[r2SCAN] IrRu (Pmmn, No. 59): resistivity ρ at 300 K = 7.5 μΩ·cm
[r2SCAN] TiZnGa2 (P4/mmm, No. 123): resistivity ρ at 300 K = 7.8 μΩ·cm
[r2SCAN] Sr2RhZn (Amm2, No. 38): resistivity ρ at 300 K = 23.4 μΩ·cm
[r2SCAN] CaPd2Sb (R-3m): resistivity ρ at 300 K = 26.5 μΩ·cm
[PBEsol] Zr3Hf2AlC2 (P3m1): resistivity ρ at 300 K = 40.6 μΩ·cm
[PBEsol] VZn (P21/m), on the lattice of VCu: resistivity ρ at 300 K = 27.6 μΩ·cm
[PBEsol] Sc2NiAl8 (P4/mmm, No. 123): resistivity ρ at 300 K = 10.0 μΩ·cm
[PBEsol] ZnZr3Ti2 (P4/mmm, No. 123), constrained to the MgZr3Ti2 lattice (remark: doubtful): resistivity ρ at 300 K = 172.3 μΩ·cm
[PBEsol] BaAl3Si (I4mm): resistivity ρ at 300 K = 25.6 μΩ·cm
[r2SCAN] NiSb2 (Pnnm): resistivity ρ at 300 K = 13.6 μΩ·cm
[PBEsol] ordered Ta2CSi0.5Ge0.5 (P-6m2, No. 187): resistivity ρ at 300 K = 17.6 μΩ·cm
[r2SCAN] CaInGe (P3m1) (remark: doubtful): resistivity ρ at 300 K = 69.4 μΩ·cm
[r2SCAN] Ca2Pd3Au (R-3m, No. 166): resistivity ρ at 300 K = 12.3 μΩ·cm
[PBEsol] ordered W0.6Mo0.4C (P-6m2, No. 187): resistivity ρ at 300 K = 9.8 μΩ·cm
[PBEsol] MgPt2Al (I4/mmm, No. 139): resistivity ρ at 300 K = 4.2 μΩ·cm
[PBEsol] Ru5Pt (P-6m2, No. 187): resistivity ρ at 300 K = 10.0 μΩ·cm
[r2SCAN] Ta3RhPt2 (P4/mmm, No. 123): resistivity ρ at 300 K = 17.0 μΩ·cm
[PBEsol] Nb2RuMo4 (R3m): resistivity ρ at 300 K = 29.8 μΩ·cm
[r2SCAN] Ru3CuAl2 (P3m1, No. 156): resistivity ρ at 300 K = 56.7 μΩ·cm
[r2SCAN] LaRhBN (P4/nmm, No. 129) (remark: doubtful): resistivity ρ at 300 K = 18.0 μΩ·cm
[PBEsol] Sc3N (P63/mcm): resistivity ρ at 300 K = 45.4 μΩ·cm
[r2SCAN] Sc3Ir2In (P4/mmm, No. 123): resistivity ρ at 300 K = 18.9 μΩ·cm
[PBEsol] Hf4AlC2Se (P-6m2, No. 187): resistivity ρ at 300 K = 16.6 μΩ·cm
[r2SCAN] ordered Hf1.5Zr0.5CN (P4/mmm, No. 123): resistivity ρ at 300 K = 15.4 μΩ·cm